Calculated properties

DFT-HSE06 predicts that Mg₄BC (P-3m1) (0% unlike-species pairs, P-3m1 ordering) (remark: doubtful: it includes the strain energy of another functional's geometry) has a formation energy of 0.31 eV/atom. DFT-PBEsol predicts that CdZn₄S₂Se₃ (Imm2) has a formation energy of -0.69 eV/atom. DFT-PBEsol gives LaGeO₂Br (I4mm) a formation energy of -2.27 eV/atom. r2SCAN+D3(BJ) predicts that Zr₃SSe₃Te₂ (P3m1) has a formation energy of -1.44 eV/atom. SevenNet-0+D3(BJ) (machine-learned potential) predicts that SiAs₂O₇ (P6₃/m) has a formation energy of -1.59 eV/atom. DFT-r2SCAN gives Cs2MgCoAg2S4 (C222) a formation energy of -0.97 eV/atom. vdW-DF2 gives CaZrSiGeO7 (P1) (remark: doubtful: it includes the strain energy of another functional's geometry) a formation energy of -3.02 eV/atom. r2SCAN+rVV10 predicts that palladium gold carbide (Pd₅AuC₂) (C2) has a formation energy of 0.25 eV/atom. optPBE-vdW gives cesium strontium beryllium fluoride (Cs₂SrBe₂F₈) (R-3m) (remark: doubtful: it includes the strain energy of another functional's geometry) a formation energy of -3.51 eV/atom. SevenNet-0+D3(BJ) (machine-learned potential) predicts that C₈H₁₈N₂Se₄ (C2/m) (remark: doubtful: it relaxed to a cell whose proportions differ from the given one's by over 8%) has a formation energy of -0.16 eV/atom. DFT-r2SCAN predicts that Ru5RhCo10 (C222) (remark: doubtful: it includes the strain energy of another functional's geometry) has a formation energy of 0.20 eV/atom. SOGGA gives tin bismuth selenide (Sn₃Bi₂Se₆) (P-31m) (remark: doubtful: it includes the strain energy of another functional's geometry) a formation energy of -0.34 eV/atom.